Simulation summary

Calculations on Na4Br3F in Pm-3m with DFT (PBEsol) yield a CBM effective mass of 0.36 m_0.
With DFT (r2SCAN), we obtain for zinc-blende AlP in F-43m a CBM effective mass of 0.32 m_0.